Computed values

At the r2SCAN with semicore states level, an O atom (bonded to 2 In and 1 Zn at 1.94 to 2.16 Å) in a-InGaZnO4 (low density, 5.24 g/cc) (defect-free, melt-quenched sample 4) (remark: such values missed their lab check; a learned potential made the glass) shows a C_Q(¹⁷O) of 3.46 MHz.